DFT results

gas-phase reaction Rh(iPr-amd)(chd) + H2 → RhH(chd) + HiPr-amd, chd: 1,3-cyclohexadiene, iPr-amd: N,N'-diisopropylacetamidinato / transition-state theory on PBE0-D3(BJ) (remark: not checked against measurements; the saddle lies below the separated products; oxidative addition wasn't searched) / log10 of the effective first-order rate constant in s⁻¹ for 100 Pa of coreactant at 300 °C: -1.5 / log10 of the effective first-order rate constant in s⁻¹ for 100 Pa of coreactant at 400 °C: 0.0